DFT results

Si2H7N3O2 [P-1] was studied in rVV10, where its formation energy from the elements equals -0.21 eV atom⁻¹. monoclinic W3MoTe8 [Cm] was studied in rVV10, where its formation energy from the elements equals -0.05 eV atom⁻¹.